Simulation summary

Within DFT-PBEsol, hexagonal triberyllium dinitride (ε_biax = +3% in the (0001) plane, all other strains zero) is found to have an electron band mass of 0.35 m_e.

Within MS1, Cu4Ca2SiGeS8 (space group Amm2) is found to have an electron band mass of 0.33 m_e.

Cs2TeCl4Br2 (space group I4/mmm, no. 139) was studied in vdW-DF3-opt1, where its electron band mass equals 0.47 m_e.

PbAg2C2O6 (space group P-3, no. 147) was studied in DFT (LDA), where its electron band mass equals 1.31 m_e.

Within r²SCAN+SOC, tetragonal scheelite BiVO4 (space group I41/a) (+1.6% biaxial strain in the (001) plane, other dimensions held) is found to have an electron band mass of 1.28 m_e.

tin(IV) sulfide (space group Fd-3m, no. 227) (under 1 GPa pressure) was studied in DFT (LDA), where its electron band mass equals 0.41 m_e.

CuBGe4N4 (space group P-43m, no. 215) was studied in DFT-r2SCAN, where its electron band mass equals 0.45 m_e.

Within DFT-r2SCAN, LiHfPtGa (space group F-43m, no. 216) is found to have an electron band mass of 1.73 m_e.

C6H4BrNO3 (space group P21/c, no. 14) (under 3 GPa pressure) was studied in rVV10, where its electron band mass equals 1.46 m_e.

Bi2Si3O9 (space group P63/m, no. 176) (under 4 GPa pressure) was studied in DFT-r2SCAN, where its electron band mass equals 0.96 m_e.

KScSSe (space group R3m, no. 160) was studied in DFT-r2SCAN, where its electron band mass equals 0.71 m_e.

Within MS-B86bl, ScSnIO6 (space group P312, no. 149) is found to have an electron band mass of 0.60 m_e.